{"compound": "tetragonal Au1 Cu1 Hf2", "space_group": "P4mm", "method": "DFT-r2SCAN", "remark": "metallic, and in good metals electrons carry most of the heat", "B/G": 2.38, "v_l [km/s]": 3.97, "S-wave velocity V_S [km/s]": 2.06, "average speed of sound [km/s]": 2.31, "θ_D [K]": 262, "lower limit of lattice thermal conductivity [W/m·K]": 0.66}
{"compound": "HfTiFe4", "space_group": "F-43m", "method": "DFT-r2SCAN", "remark": "metallic, and in good metals electrons carry most of the heat", "B/G": 1.62, "v_l [km/s]": 5.54, "S-wave velocity V_S [km/s]": 3.22, "average speed of sound [km/s]": 3.58, "θ_D [K]": 443, "lower limit of lattice thermal conductivity [W/m·K]": 1.2}
{"compound": "hexagonal Au1 La6 Sn2", "space_group": "P-62m", "method": "DFT-r2SCAN", "remark": "metallic, and in good metals electrons carry most of the heat", "B/G": 2.73, "v_l [km/s]": 3.14, "S-wave velocity V_S [km/s]": 1.56, "average speed of sound [km/s]": 1.75, "θ_D [K]": 162, "lower limit of lattice thermal conductivity [W/m·K]": 0.34}
{"compound": "tetragonal Al5 Ni1 Pd1 Zr1", "space_group": "I4mm", "method": "DFT-r2SCAN", "remark": "metallic, and in good metals electrons carry most of the heat", "B/G": 1.49, "v_l [km/s]": 6.77, "S-wave velocity V_S [km/s]": 4.03, "average speed of sound [km/s]": 4.46, "θ_D [K]": 537, "lower limit of lattice thermal conductivity [W/m·K]": 1.3}
{"compound": "Sr2InReO6", "space_group": "P21/c", "method": "DFT-r2SCAN", "B/G": 2.38, "v_l [km/s]": 5.93, "S-wave velocity V_S [km/s]": 3.08, "average speed of sound [km/s]": 3.44, "θ_D [K]": 434, "lower limit of lattice thermal conductivity [W/m·K]": 1.2}
{"compound": "orthorhombic As1 N1 Sr3", "space_group": "Pnma", "method": "r²SCAN+rVV10", "B/G": 1.55, "v_l [km/s]": 4.66, "S-wave velocity V_S [km/s]": 2.74, "average speed of sound [km/s]": 3.04, "θ_D [K]": 306, "lower limit of lattice thermal conductivity [W/m·K]": 0.64}
{"compound": "rhombohedral Pt3 Se4", "space_group": "R-3m", "method": "r²SCAN+rVV10", "remark": "metallic, and in good metals electrons carry most of the heat", "B/G": 1.91, "v_l [km/s]": 3.29, "S-wave velocity V_S [km/s]": 1.82, "average speed of sound [km/s]": 2.03, "θ_D [K]": 223, "lower limit of lattice thermal conductivity [W/m·K]": 0.52}
{"compound": "LuNiGa2", "space_group": "Cmcm", "method": "DFT-r2SCAN", "remark": "metallic, and in good metals electrons carry most of the heat", "B/G": 1.72, "v_l [km/s]": 4.56, "S-wave velocity V_S [km/s]": 2.61, "average speed of sound [km/s]": 2.90, "θ_D [K]": 342, "lower limit of lattice thermal conductivity [W/m·K]": 0.85}
{"compound": "orthorhombic Ge1 In5 Y2", "space_group": "Pmmm", "method": "DFT-r2SCAN", "remark": "metallic, and in good metals electrons carry most of the heat", "B/G": 2.73, "v_l [km/s]": 3.60, "S-wave velocity V_S [km/s]": 1.79, "average speed of sound [km/s]": 2.01, "θ_D [K]": 208, "lower limit of lattice thermal conductivity [W/m·K]": 0.48}
{"compound": "rhombohedral Mg2 S8 Sc3 V1", "space_group": "R-3m", "method": "DFT-r2SCAN", "B/G": 2.72, "v_l [km/s]": 6.45, "S-wave velocity V_S [km/s]": 3.20, "average speed of sound [km/s]": 3.59, "θ_D [K]": 388, "lower limit of lattice thermal conductivity [W/m·K]": 0.94}
{"compound": "orthorhombic Au1 Gd2", "space_group": "Pnma", "method": "DFT-r2SCAN", "remark": "metallic, and in good metals electrons carry most of the heat", "B/G": 2.93, "v_l [km/s]": 2.90, "S-wave velocity V_S [km/s]": 1.41, "average speed of sound [km/s]": 1.58, "θ_D [K]": 157, "lower limit of lattice thermal conductivity [W/m·K]": 0.35}
{"compound": "hexagonal B2 Rh3 Sc1", "space_group": "P6/mmm", "method": "DFT-r2SCAN", "remark": "metallic, and in good metals electrons carry most of the heat", "B/G": 2.09, "v_l [km/s]": 6.79, "S-wave velocity V_S [km/s]": 3.67, "average speed of sound [km/s]": 4.10, "θ_D [K]": 525, "lower limit of lattice thermal conductivity [W/m·K]": 1.5}
{"compound": "tetragonal Co1 Ir1 Si2 Sr2", "space_group": "P-4m2", "method": "r²SCAN+rVV10", "remark": "metallic, and in good metals electrons carry most of the heat", "B/G": 1.27, "v_l [km/s]": 3.93, "S-wave velocity V_S [km/s]": 2.43, "average speed of sound [km/s]": 2.68, "θ_D [K]": 279, "lower limit of lattice thermal conductivity [W/m·K]": 0.60}
{"compound": "cubic Ag1 Au6 Ba12", "space_group": "Im-3", "method": "DFT-r2SCAN", "remark": "metallic, and in good metals electrons carry most of the heat", "B/G": 3.35, "v_l [km/s]": 1.79, "S-wave velocity V_S [km/s]": 0.83, "average speed of sound [km/s]": 0.93, "θ_D [K]": 79, "lower limit of lattice thermal conductivity [W/m·K]": 0.16}
{"compound": "alpha-bismuth niobate", "method": "DFT-r2SCAN", "B/G": 2.54, "v_l [km/s]": 4.31, "S-wave velocity V_S [km/s]": 2.19, "average speed of sound [km/s]": 2.46, "θ_D [K]": 303, "lower limit of lattice thermal conductivity [W/m·K]": 0.83}
{"compound": "tetragonal Co1 Pd2 Pt2", "space_group": "I4/mmm", "method": "DFT-r2SCAN", "remark": "metallic, and in good metals electrons carry most of the heat", "B/G": 2.63, "v_l [km/s]": 4.61, "S-wave velocity V_S [km/s]": 2.32, "average speed of sound [km/s]": 2.60, "θ_D [K]": 318, "lower limit of lattice thermal conductivity [W/m·K]": 0.87}